Computed values

With r2SCAN, we obtain for the (1 0 -2) facet of CoFeMn (P21/m, monoclinic) a work function Φ of 4.58 eV.

Calculations on the (103) surface of Pd2Al (I4/mmm) with r2SCAN yield a work function Φ of 4.78 eV.

With r²SCAN+rVV10, we obtain for the (1 1 0) facet of orthorhombic OsB2 a work function Φ of 5.61 eV.

With r2SCAN, we obtain for the (1 1 0) facet of ordered K0.125Na0.875 (Fm-3m, cubic) a work function Φ of 2.62 eV.

With r2SCAN, we obtain for the (010) surface of Sr3La4Ge13 (Cmcm) a work function Φ of 1.95 eV.

With r2SCAN, we obtain for the (10-11) facet of Al2GaRh (P63/mmc, hexagonal) a work function Φ of 4.25 eV.

With r2SCAN, we obtain for the (1 0 1) facet of Sn4Fe (P4/mmm, tetragonal) a work function Φ of 4.17 eV.

With r²SCAN+rVV10, we obtain for the (21-30) surface of LaGe2 (P6/mmm) a work function Φ of 3.83 eV.

Calculations on the (0 0 1) facet of VZrSi (P4/nmm, tetragonal) with PBEsol yield a work function Φ of 3.00 eV.

With PBEsol, we obtain for the (1 1 1) facet of AlHfAu2 (Fm-3m, cubic) a work function Φ of 4.62 eV.

Calculations on the (211) surface of Ta3B2 (P4/mbm) with r2SCAN yield a work function Φ of 4.06 eV.

Calculations on the (11-20) facet of OsRe3ZrY (P-6m2, hexagonal) with r2SCAN yield a work function Φ of 3.99 eV.